Calculated properties

PET-OMat-S (machine-learned potential) gives a (110)-oriented surface of alpha′-CoFe (8.0 Å film) a surface energy γ of 2.32 J/m^2.
DFT (PBE) gives a (110)-oriented surface of orthorhombic ordered Ge0.5Si0.5O2 (C222_1) (5.1 Å film) a surface energy γ of 0.56 J/m^2.
DFT (PBE) gives the (010) surface of orthorhombic BaCl2 (Pnma) (4.7 Å film) a surface energy γ of 0.12 J/m^2.
DFT (PBEsol) predicts that a (10-10)-oriented surface of trigonal Ni6AuCu2Sn3 (P-3m1) (10.9 Å film) has a surface energy γ of 1.56 J/m^2.
PET-OMAD-S (machine-learned potential) predicts that a (110)-oriented surface of tetragonal ordered Mg0.5Hg0.5S (P4/mmm) (8.1 Å film) has a surface energy γ of 0.33 J/m^2.
MACE-MPA-0 (machine-learned potential) gives the (010) surface of Cs2AgCuO2 (C2/m) (11.8 Å film) a surface energy γ of 0.18 J/m^2.
DFT (PBE) gives the (010) surface of LaTiSi2 (Pmc21) (18.9 Å film) a surface energy γ of 0.98 J/m^2.
DFT (PBE) gives a (11-20)-oriented surface of rhombohedral ordered Ga0.5Al0.5Sb (R3m) (6.6 Å film) a surface energy γ of 0.52 J/m^2.
When SiO2 (amorphous) is measured, the mean surface energy is 0.26 J/m² (296 K, total surface energy, anhydrous, heat of solution). DFT (PBEsol) gives a (010)-oriented surface of orthorhombic SiO2 (Pna2_1) (10.6 Å film) a surface energy γ of 2.02 J/m^2.
DFT (PBE) gives the (11-20) surface of Pb4SnSe4Te (R3m) (6.5 Å film) (remark: doubtful: it includes the strain energy of another functional's geometry) a surface energy γ of 0.40 J/m^2.
DFT-LDA gives a (100)-oriented surface of orthorhombic Ni3Sn (Pmmn) (8.4 Å film) (remark: doubtful: it includes the strain energy of another functional's geometry) a surface energy γ of 2.05 J/m^2.
In experiments on Ag (Fm-3m), the mean surface energy is 1.1 J/m² (solid-vapour, at the melting point). PET-OMAD-S (machine-learned potential) predicts that a (0001)-oriented surface of hcp Ag (P6_3/mmc) (9.7 Å film) has a surface energy γ of 0.97 J/m^2.
DFT-LDA gives a (0001)-oriented surface of α-quartz GeO2 (P3_221) (9.6 Å film) (remark: doubtful: it includes the strain energy of another functional's geometry) a surface energy γ of 0.52 J/m^2.
SevenNet-l3i5 (machine-learned potential) gives a (010)-oriented surface of orthorhombic BaSrCuO3 (Imm2) (8.1 Å film) a surface energy γ of 0.68 J/m^2.
EAM (force field) predicts that a (010)-oriented surface of monoclinic FeCo2Pt3 (C2/m) (5.7 Å film) has a surface energy γ of 2.59 J/m^2.
DFT (PBE) gives a (110)-oriented surface of cubic KIn3 (Fm-3m) (10.7 Å film) (remark: doubtful: it includes the strain energy of another functional's geometry) a surface energy γ of 0.04 J/m^2.
DFT (PBEsol) predicts that a (0001)-oriented surface of C40 NbSi2 (6.6 Å film) has a surface energy γ of 2.50 J/m^2.
Experimentally, TiO2 (rutile, P42/mnm) has a mean surface energy of 2.2 J/m² (surface enthalpy). DFT (PBE) predicts that a (100)-oriented surface of rutile (TiO2) (11.5 Å film) (remark: doubtful: it includes the strain energy of another functional's geometry) has a surface energy γ of 0.64 J/m^2.
DFT (PBEsol) predicts that a (11-20)-oriented surface of gamma-MoC (P-6m2) (5.8 Å film) has a surface energy γ of 3.76 J/m^2.
AM05 gives the (11-20) surface of ZrWC2 (P-6m2) (7.6 Å film) (remark: doubtful: it includes the strain energy of another functional's geometry) a surface energy γ of 2.79 J/m^2.
DFT-LDA predicts that a (11-20)-oriented surface of trigonal ordered Sn1.5Ge0.5C (P3m1) (3.7 Å film) (remark: doubtful: it includes the strain energy of another functional's geometry) has a surface energy γ of 0.82 J/m^2.
MACE-MPA-0 (machine-learned potential) predicts that a (010)-oriented surface of orthorhombic TiTaNbC3 (Imm2) (6.6 Å film) has a surface energy γ of 2.00 J/m^2.
DFT (PBEsol) gives a (11-20)-oriented surface of rhombohedral Si2CGe (R3m) (5.0 Å film) a surface energy γ of 0.81 J/m^2.
EAM (force field) predicts that a (10-10)-oriented surface of rhombohedral PdNi (R-3m) (6.2 Å film) has a surface energy γ of 1.68 J/m^2.
DFT (PBE) predicts that a (110)-oriented surface of orthorhombic Ti2N2O (Cmc2_1) (15.6 Å film) (remark: doubtful: the cells may differ in a second way, such as a distortion that only some of them made, so their differences needn't come from the stated change) has a surface energy γ of 0.53 J/m^2.
In experiments on Fe (bcc, Im-3m), the mean surface energy is 2.1 J/m². AM05 predicts that a (111)-oriented surface of bcc Fe (10.5 Å film) has a surface energy γ of 3.48 J/m^2.
DFT (PBE) gives the (110) surface of RuIr (P4/mmm) (7.7 Å film) a surface energy γ of 3.05 J/m^2.
DFT (PBE) predicts that a (110)-oriented surface of cubic LiI (Fm-3m) (6.4 Å film) has a surface energy γ of 0.21 J/m^2.
r2SCAN meta-GGA gives the (001) surface of C54 TiGe2 (Fddd) (6.6 Å film) (remark: doubtful: it includes the strain energy of another functional's geometry) a surface energy γ of 1.70 J/m^2.
DFT (PBE) gives a (010)-oriented surface of orthorhombic TiIrO4 (Cmmm) (6.5 Å film) a surface energy γ of 0.75 J/m^2.
r2SCAN meta-GGA predicts that the (10-11) surface of Ti3O2 (R-3c) (8.4 Å film) (remark: doubtful: it includes the strain energy of another functional's geometry) has a surface energy γ of 1.89 J/m^2.
SevenNet-l3i5 (machine-learned potential) gives the (11-20) surface of BaMgC2O6 (R-3m) (7.5 Å film) a surface energy γ of 0.74 J/m^2.